Computed values

compound  case  functional  remark  result
a-InGaZnO (In:Ga:Zn = 2:1:2)  In atom (bonded to 5 O; 3.48 Å from the defect) at an O vacancy holding two H (charge 0; as two H on metals; the missing O was bonded to 1 In, 1 Ga and 2 Zn; nearest metals Zn at 2.0 Å, Zn at 2.0 Å, Ga at 2.5 Å, In at 2.8 Å and Zn at 3.1 Å)  r2SCAN  not checked against measurements; a learned potential made the glass; includes a lasting rearrangement of the glass; with the core hole its sign may differ  In 1s XPS binding energy shift (initial-state approximation) referenced to the mean of all In sites in the defect-free film -0.10 eV; initial-state In 1s core-level binding energy shift relative to the same atom in the defect-free structure -0.07 eV
Si(001)-(2×1) surface covered with adsorbed hydrogen  band of the Ge-H stretch of GeH bonded to three Si (one mode per cell) at the reacting site after the step H* + H* → H2(g) (with one atom from each of two neighbouring top atoms that aren't dimerised (SiH-H and GeH-H); each site atom also has an outer H), cell covering 2.4 square nanometres  rev-vdW-DF2  not checked against measurements; the product may have lower forms  infrared band strength per cell for out-of-plane polarisation 24 km/mol